crystal  symmetry  system  method  result
FeB-type titanium monosilicide  Pnma  (001) surface, 4.9 Å thick layer  DFT (PBE)  surface energy 2.39 J/m2
lonsdaleite germanium  -  (0001) surface, d_slab = 10.1 Å, hydrogen termination  DFT (PBE)  surface energy relative to the bulk and H2 molecules 0.282 J/m²
In2GaAs2Sb  P3m1  (11-20) surface, 6.5 Å thick layer  WC  electron affinity 4.48 eV
Ta2NbN3  Amm2  (010) surface, 8.8 Å film  DFT (PBEsol)  mean distance to the nearest neighbour 2.143 Å; distance between the film's outermost nuclei 7.168 Å; shortest distance between two atoms 2.036 Å